{"formula": "gas-phase dissociation AlF3(SMe2)⁻ (in loosely held pieces) → AlF3⁻ + Me2S", "xc": "ωB97M-V//ωB97X-D3(BJ)", "remark": "not checked against measurements", "dissociation energy at 0 K [eV]": 1.30}
{"formula": "gas-phase dissociation Al2Me6⁻ (rearranged) → AlMe3⁻ + AlMe3", "xc": "ωB97M-V//ωB97X-D3(BJ)", "remark": "not checked against measurements", "dissociation energy at 0 K [eV]": 1.18}
{"formula": "gas-phase dissociation In(CH2Ph)Cl2⁺ → In(CH2Ph)Cl⁺ + Cl", "xc": "ωB97M-V//ωB97X-D3(BJ)", "remark": "not checked against measurements", "dissociation energy at 0 K [eV]": 2.38}
{"formula": "unimolecular decomposition of gaseous In(SH)⁻ to SH and the atomic anion In⁻", "xc": "ωB97M-V//ωB97X-D3(BJ)", "remark": "not checked against measurements; an atom's spin-orbit lowering may be too small", "dissociation energy at 0 K [eV]": 3.39}
{"formula": "gas-phase fragmentation reaction [Ni(CO)2(N2)]⁺ → [N2]⁺ + Ni(CO)2", "xc": "ωB97M-V//ωB97X-D3(BJ)", "remark": "not checked against measurements; far from the other functionals; the double hybrid and the other functionals disagree", "dissociation energy at 0 K [eV]": 9.24}
{"formula": "gas-phase dissociation SiMe3I⁺ → SiMe2I⁺ + CH3", "xc": "ωB97M-V//ωB97X-D3(BJ)", "remark": "not checked against measurements", "dissociation energy at 0 K [eV]": 1.71}
{"formula": "fragmentation of gaseous LaOBr⁺ to LaO⁺ and a neutral Br atom", "xc": "ωB97M-V//ωB97X-D3(BJ)", "remark": "not checked against measurements", "dissociation energy at 0 K [eV]": 0.51}
{"formula": "gas-phase dissociation As(iPr)Cl2⁺ → AsCl2⁺ + iPr", "xc": "ωB97M-V//ωB97X-D3(BJ)", "remark": "not checked against measurements", "dissociation energy at 0 K [eV]": 2.07}
{"formula": "dissociation of COS⁻ into CS⁻ and O in the gas phase", "xc": "ωB97M-V//ωB97X-D3(BJ)", "remark": "not checked against measurements; the ion is at best metastable", "dissociation energy at 0 K [eV]": 6.88}
{"formula": "breakup of the free negative ion BBr2I⁻ into BBr2 and I⁻ fragments", "xc": "ωB97M-V//ωB97X-D3(BJ)", "remark": "not checked against measurements", "dissociation energy at 0 K [eV]": 1.41}
{"formula": "gas-phase dissociation Te(OH)(OiPr)⁺ → Te(OiPr)⁺ + OH", "xc": "ωB97M-V//ωB97X-D3(BJ)", "remark": "not checked against measurements", "dissociation energy at 0 K [eV]": 2.97}
{"formula": "gas-phase dissociation SiH2(OMe)⁺ → SiH2 + OCH3⁺ (rearranged)", "xc": "ωB97M-V//ωB97X-D3(BJ)", "remark": "not checked against measurements", "dissociation energy at 0 K [eV]": 3.84}
{"formula": "the gas-phase dissociation Zn(allyl)Me⁺ → Zn(allyl) + CH3⁺", "xc": "ωB97M-V//ωB97X-D3(BJ)", "remark": "not checked against measurements", "dissociation energy at 0 K [eV]": 4.97}
{"formula": "fragmentation of gaseous GeHF2⁺ to GeHF⁺ and a neutral F atom", "xc": "ωB97M-V//ωB97X-D3(BJ)", "remark": "not checked against measurements", "dissociation energy at 0 K [eV]": 4.54}
{"formula": "C2H4 elimination from gaseous Ru(C2H4)(CO)3⁺ yielding Ru(CO)3⁺", "xc": "ωB97M-V//ωB97X-D3(BJ)", "remark": "not checked against measurements; far from the other functionals", "dissociation energy at 0 K [eV]": 1.64}
{"formula": "the gas-phase dissociation BMe2(OtBu)⁺ → BMe(OtBu) + CH3⁺", "xc": "ωB97M-V//ωB97X-D3(BJ)", "remark": "not checked against measurements", "dissociation energy at 0 K [eV]": 4.91}